{"formula": "Si(100)-(2×1), with one H on each dimer atom, carrying the product of Si-H* + MoO2Cl2 → Si-MoO2Cl* + HCl (with one of its O inserted into a bond of the surface)", "case": "reaction MoOCl(μ-O)* + H2 → MoHO(μ-O)* + HCl, 1.18 nm² cell, gas at 10 Pa", "xc": "transition-state theory on optB88-vdW//r2SCAN+rVV10", "remark": "not checked against measurements; a barrierless path may exist; a lower path may exist; a spin crossing wasn't calculated; a structure isn't fully relaxed; the precursor's own reaction is doubtful", "log10 of the net rate per site in s⁻¹, ignoring competing reactions (150 °C)": -14.5, "log10 of the net rate per site in s⁻¹, ignoring competing reactions (250 °C)": -10.7, "log10 of the net rate per site in s⁻¹, ignoring competing reactions (350 °C)": -8.2, "log10 of the net rate per site in s⁻¹, ignoring competing reactions (450 °C)": -6.4}
{"formula": "amorphous HfO2 with 6.7 OH per nm², carrying the product of Mo(CO)6 → Mo(CO)5* + CO", "case": "reaction Mo(CO)5* + H2 → Mo(CO)4(H2)* + CO, 1.19 nm² cell", "xc": "r2SCAN+rVV10", "remark": "not checked against measurements; one patch of a glass that a learned potential made", "reaction energy (from the separated reactants to the adsorbed products) [eV]": 0.65, "reaction energy (from the separated reactants to the separated products) [eV]": 1.03, "desorption energy of the gaseous product [eV]": 0.38}
{"formula": "Ru (0001), bare", "case": "reaction C6H15O3Si* → C6H14O3Si + H* at a full inhibitor layer of trimethoxy(propyl)silane (bound by Si(nPr)(OMe)3 → SiC6H15O3* + ½ H2; 1.9 per nm²), 1.57 nm² cell", "xc": "transition-state theory on rev-vdW-DF2//r2SCAN+rVV10", "remark": "r2SCAN+rVV10 missed its lab check on layers' densities and losses; faster ways of decomposing weren't searched; the loss may only thin the layer", "log10 of the net rate per site in s⁻¹, ignoring competing reactions (150 °C)": 1.3, "log10 of the net rate per site in s⁻¹, ignoring competing reactions (250 °C)": 5.2, "log10 of the net rate per site in s⁻¹, ignoring competing reactions (350 °C)": 7.8, "log10 of the net rate per site in s⁻¹, ignoring competing reactions (450 °C)": 9.2}
{"formula": "fully OH-covered 4H-SiC(0001) with one OH on each top Si site", "case": "reaction Ru(PhEt)(Et-chd) → Ru(PhEt)* + Et-chd (with further changes of bonds; Ru(PhEt)(Et-chd) = (1-ethyl-1,4-cyclohexadiene)(ethylbenzene)ruthenium), 0.98 nm² cell, gas at 10 Pa", "xc": "transition-state theory on optB88-vdW//r2SCAN+rVV10", "remark": "r2SCAN+rVV10 missed its lab check on sticking probabilities; a lower path may exist; crowded by its periodic images; from a constrained structure, not a true saddle; on the hexagonally stacked one of this polytype's two terraces; with estimated vibrations", "Arrhenius activation energy of the reaction from the adsorbed state (250 °C) [eV]": 2.55, "log10 of the rate constant of the reaction from the adsorbed state in s⁻¹ (250 °C)": -11.8}
{"formula": "amorphous TiO2 with 4.1 OH per nm², carrying the product of O-H* + RuCp2 → O-Ru(C5H5)* + CpH", "case": "reaction Ru(C5H5)* + H2 → RuH* + CpH, 1.46 nm² cell", "xc": "HSE06-D3(BJ)//r2SCAN+rVV10", "remark": "not checked against measurements; a higher saddle may lie on the way; one patch of a glass that a learned potential made; the reference surface relaxed to a lower form", "transition-state energy (relative to the separated reactants) [eV]": 1.03}
{"formula": "TiN(111), with a full layer of O in the places of the next N, and H on one O in three, carrying the product of O-H* + Mo(MeCp)(CO)2(NO) → O-Mo(CO)2(NO)* + MeCpH", "case": "H2 adsorbed, 0.93 nm² cell", "xc": "transition-state theory on optB88-vdW//r2SCAN+rVV10", "remark": "not checked against measurements", "Arrhenius activation energy of molecular desorption (250 °C) [eV]": 0.04, "log10 of the rate constant of molecular desorption in s⁻¹ (150 °C)": 12.4, "log10 of the rate constant of molecular desorption in s⁻¹ (250 °C)": 12.5, "log10 of the rate constant of molecular desorption in s⁻¹ (350 °C)": 12.6, "log10 of the rate constant of molecular desorption in s⁻¹ (450 °C)": 12.6}
{"formula": "wurtzite CoO(0001) with 5.7 bridging OH per nm² (a model of cobalt's native oxide)", "case": "reaction MoCl5 → MoCl4* + Cl* at a full inhibitor layer of 3-hexyne (bound by hexyne + H* → C6H11*; 2.8 per nm²), 1.40 nm² cell, gas at 10 Pa", "xc": "transition-state theory on optB88-vdW//r2SCAN+rVV10", "remark": "not checked against measurements; from a constrained structure, not a true saddle; its electronic state is in doubt; the adsorbed precursor is ionized, so this holds only at about one per cell; this method nearly closes the oxide's gap; with estimated vibrations", "Arrhenius activation energy of the reaction from the adsorbed state (400 °C) [eV]": 1.54, "log10 of the rate constant of the reaction from the adsorbed state in s⁻¹ (400 °C)": 0.6, "log10 of the forward rate per site in s⁻¹, ignoring the reverse reaction (400 °C)": -3.6}
{"formula": "amorphous Si3N4 with 4.3 NH2 and 4.3 NH per nm², carrying the product of N-H* + Ru(cymene)(chd) → N-Ru(cymene)(chd·H)*", "case": "reaction Ru(cymene)(chd·H)* + H2 → RuH(cymene)* + chd·H2, 1.16 nm² cell", "xc": "HSE06-D3(BJ)//r2SCAN+rVV10", "remark": "not checked against measurements; its edge-sharing tetrahedra may be unusually reactive; one patch of a glass that a learned potential made; the reference surface relaxed to a lower form; the slab has a lower form; the surface rearranged as it relaxed", "reaction energy (from the separated reactants to the separated products) [eV]": 1.13}
{"formula": "hydrogen-passivated Si0.5Ge0.5(100)-(2×1) surface with a single H on every dimer atom", "case": "reaction Si-H* + HfCp(NMe2)3 → Si-NMe2* + HfH(C5H5)(NMe2)2 (HfCp(NMe2)3 = (cyclopentadienyl)tris(dimethylamido)hafnium), 1.22 nm² cell, gas at 10 Pa", "xc": "transition-state theory on ωB97M-V//r2SCAN+rVV10", "remark": "r2SCAN+rVV10 missed its lab check on sticking probabilities; one random arrangement of the alloy; with estimated vibrations", "log10 of the rate constant of the reaction from the adsorbed state in s⁻¹ (250 °C)": 3.1}
{"formula": "bare Cu(111)", "case": "reaction Al(iBu)3 → Al(iBu)2* + iBu* (Al(iBu)3 = triisobutylaluminium), 1.48 nm² cell", "xc": "r2SCAN+rVV10", "remark": "not checked against measurements", "reaction energy (from the separated reactants to the adsorbed products) [eV]": -1.92}
{"formula": "OH-terminated amorphous SiO2 (4.1 OH nm⁻²)", "case": "tetrakis(dimethylamido)hafnium adsorbed on a full inhibitor layer of octylphosphonic acid (bound by OctPO3H2 + OH* → PC8H18O3* + H2O; 4.1 per nm²), less one molecule per cell,, 1.45 nm² cell", "xc": "transition-state theory on HSE06-D3(BJ)//r2SCAN+rVV10", "remark": "not checked against measurements; one patch of a glass that a learned potential made; the reference layer relaxed to a lower form; the slab has a lower form; with estimated vibrations", "Arrhenius activation energy of molecular desorption (250 °C) [eV]": 0.71, "log10 of the rate constant of molecular desorption in s⁻¹ (150 °C)": 10.7, "log10 of the rate constant of molecular desorption in s⁻¹ (250 °C)": 12.3}
{"formula": "Rh (111), bare", "case": "reaction Hf(NMe2)4 → C8H23HfN4* + H* (by C-H scission; Hf(NMe2)4 = tetrakis(dimethylamido)hafnium) at a full inhibitor layer of (dimethylamino)trimethylsilane (bound by SiMe3(NMe2) → SiC5H14N* + ½ H2; 2.0 per nm²), 0.99 nm² cell, gas at 10 Pa", "xc": "transition-state theory on r2SCAN+rVV10", "remark": "not checked against measurements; assumes that the H is carried off; r2SCAN+rVV10's magnetism here may be an artefact; with estimated vibrations", "log10 of the net rate per site in s⁻¹, ignoring competing reactions (150 °C)": -3.0, "log10 of the net rate per site in s⁻¹, ignoring competing reactions (250 °C)": -3.8, "log10 of the net rate per site in s⁻¹, ignoring competing reactions (350 °C)": -4.2}
{"formula": "bare cubic TaN(100), distorted", "case": "reaction Mo(cht)(CO)3 → MoC10H8O3* (in which its C bonds to the surface's N; Mo(cht)(CO)3 = tricarbonyl(cycloheptatriene)molybdenum), 1.54 nm² cell", "xc": "r2SCAN+rVV10", "remark": "not checked against measurements; a structure isn't fully relaxed; the ideal slab's distortion is peculiar to this cell", "reaction energy (from the separated reactants to the adsorbed products, with the surface annealed) [eV]": -3.64}
{"formula": "amorphous Al2O3 bearing 7.2 fluorine atoms per square nanometer", "case": "reaction F* + MoCl5 → Cl* + MoFCl4, 1.11 nm² cell, gas at 10 Pa", "xc": "transition-state theory on optB88-vdW//r2SCAN+rVV10", "remark": "r2SCAN+rVV10 missed its lab check on sticking probabilities; one patch of a glass that a learned potential made; other bonds change too; the slab has a lower form; with estimated vibrations", "log10 of the reverse rate constant in s⁻¹ (250 °C)": 9.8}
{"formula": "amorphous Ta2O5 with 4.7 OH per nm², carrying the product of O-H* + Mo(NMe2)4 → O-Mo(NMe2)3* + HNMe2 (with further changes of bonds)", "case": "H2 adsorbed, 1.27 nm² cell, gas at 10 Pa", "xc": "transition-state theory on optB88-vdW//r2SCAN+rVV10", "remark": "not checked against measurements; one patch of a glass that a learned potential made; the precursor's own reaction is doubtful; the slab has a lower form", "log10 of the equilibrium fractional coverage by the intact molecule, ignoring reactions (250 °C)": -7.5}
{"formula": "Si0.5Ge0.5(100), with OH on each dimer's Si and H on its Ge, on alternate sides of the row versus methylated amorphous SiO2 (a model of SiOCH), with 2.8 Si-CH3 and 1.4 OH per nm²", "case": "initial uptake of bis(ethylcyclopentadienyl)ruthenium with no inhibitor, precursor at 10 Pa", "xc": "transition-state theory on HSE06-D3(BJ)//r2SCAN+rVV10 (no better than guessing on published processes)", "remark": "r2SCAN+rVV10 missed its lab check on sticking probabilities; first steps on ideal surfaces, not a film's selectivity; one patch of a glass that a learned potential made; the limits are for a further step that takes 1 s or no time; the slab may have a lower form; this approach missed its lab check on selectivity; uptake on SiOCH may be too high; uptake on hydroxylated SiGe may be too high", "lower limit of log10 of the uptake rate on hydroxylated SiGe over that on SiOCH (150 °C)": -0.4, "upper limit of log10 of the uptake rate on hydroxylated SiGe over that on SiOCH (150 °C)": 2.9}
{"formula": "amorphous Si2N2O with surface coverages of 1.7 nm⁻² for NH2, 3.4 nm⁻² for OH and 3.4 nm⁻² for NH", "case": "(1-ethyl-1,4-cyclohexadiene)(ethylbenzene)ruthenium adsorbed, 1.18 nm² cell", "xc": "transition-state theory on r2SCAN+rVV10", "remark": "not checked against measurements; one patch of a glass that a learned potential made; the slab has a lower form", "Arrhenius activation energy of molecular desorption (250 °C) [eV]": 0.87, "log10 of the prefactor of molecular desorption in s⁻¹ (250 °C)": 18.2, "log10 of the rate constant of molecular desorption in s⁻¹ (150 °C)": 7.9, "log10 of the rate constant of molecular desorption in s⁻¹ (250 °C)": 9.9, "log10 of the rate constant of molecular desorption in s⁻¹ (350 °C)": 11.2, "log10 of the rate constant of molecular desorption in s⁻¹ (450 °C)": 12.1}
{"formula": "2×1-reconstructed Ge(100) with both atoms of each dimer terminated by one H apiece", "case": "reaction Ge-H* + Ru(tmm)(CO)3 → Ge-Ru(CO)3(tmm·H)* (Ru(tmm)(CO)3 = tricarbonyl(trimethylenemethane)ruthenium), 1.28 nm² cell", "xc": "r2SCAN+rVV10", "remark": "not checked against measurements", "reaction energy (from the separated reactants to the adsorbed products) [eV]": -1.18}
{"formula": "Pt (111), bare", "case": "reaction Hf(OiPr)4 → C12H27HfO4* + H* (by C-H scission; Hf(OiPr)4 = tetraisopropoxohafnium), 1.67 nm² cell", "xc": "optB88-vdW//r2SCAN+rVV10", "remark": "r2SCAN+rVV10 missed its lab check on barriers; its electronic state is in doubt", "activation barrier (from the adsorbed state) [eV]": 0.41, "transition-state energy (relative to the separated reactants) [eV]": -2.18}
{"formula": "Co (0001), bare", "case": "reaction [C4H10O3P]* + HfCl4 → Cl* + [C4H10O3P]HfCl3* at a full inhibitor layer of butylphosphonic acid (bound by BuPO3H2 → PC4H10O3* + ½ H2; 5.4 per nm²), less one molecule per cell,, 1.47 nm² cell, gas at 10 Pa", "xc": "transition-state theory on optB88-vdW//r2SCAN+rVV10", "remark": "not checked against measurements; from a constrained structure, not a true saddle; the product can fall back, so it assumes a further step that takes 1 s; the top may be a constrained point on the way into the layer; with estimated vibrations", "log10 of the net rate per site in s⁻¹, ignoring competing reactions (150 °C)": -2.7, "log10 of the net rate per site in s⁻¹, ignoring competing reactions (250 °C)": -2.6, "log10 of the net rate per site in s⁻¹, ignoring competing reactions (350 °C)": -3.9}
{"formula": "Mo (110), bare", "case": "reaction InCp → In* + C5H5* (InCp = (cyclopentadienyl)indium) at a full inhibitor layer of (dimethylamino)trimethylsilane (bound by SiMe3(NMe2) → SiC5H14N* + ½ H2; 2.0 per nm²), less one molecule per cell,, 1.54 nm² cell", "xc": "optB88-vdW//r2SCAN+rVV10", "remark": "not checked against measurements", "transition-state energy (relative to the separated reactants) [eV]": -1.84, "activation barrier (from the adsorbed state) [eV]": 0.18, "shift of the transition-state energy by the inhibitor (inhibited less uninhibited surface, each at its best site) [eV]": 0.38, "reaction energy (from the separated reactants to the adsorbed products) [eV]": -2.53}
{"formula": "W (110), bare", "case": "reaction [C4H7O]* + Mo(cht)(CO)3 → [C4H7O]Mo(cht)(CO)2* + CO (Mo(cht)(CO)3 = tricarbonyl(cycloheptatriene)molybdenum) at a full inhibitor layer of butanal (bound by butanal → C4H7O* + ½ H2; 4.0 per nm²), less one molecule per cell,, 1.48 nm² cell, gas at 10 Pa", "xc": "transition-state theory on optB88-vdW//r2SCAN+rVV10", "remark": "not checked against measurements; a spectator ligand has slipped on or left its metal; an unconfirmed saddle; with estimated vibrations", "log10 of the rate constant of the reaction from the adsorbed state in s⁻¹ (250 °C)": -4.6}
{"formula": "bare Ir(111)", "case": "reaction [C5H14NSi]* + MoO2Cl2 → Cl* + [C5H14NSi]MoO2Cl* at a full inhibitor layer of (dimethylamino)trimethylsilane (bound by SiMe3(NMe2) → SiC5H14N* + ½ H2; 1.9 per nm²), 1.59 nm² cell", "xc": "rev-vdW-DF2//r2SCAN+rVV10", "remark": "not checked against measurements", "reaction energy (from the separated reactants to the adsorbed products) [eV]": 0.08}